| Compound | Symmetry | Case | Functional | Volume [A^3/atom] |
|---|---|---|---|---|
| LaTi₀.₆₂₅Y₀.₃₇₅O₃ | Pnma, orthorhombic | random alloy | r2SCAN+U | 13.7 |